First-principles data

crystal & symmetry & method & remark & ΔEf [eV per atom] \\
\hline
PbZn2Te3 & Imm2 & PBEsol & - & -0.26 \\
BaCu2Bi2 & P4/nmm & r2SCAN & - & -0.39 \\
HfZrSi4C6 & Cm & SCAN+rVV10 & doubtful: it includes the strain energy of another functional's geometry & -0.17 \\
Ta2V2C3 & R3m & HSE06 & - & -0.61 \\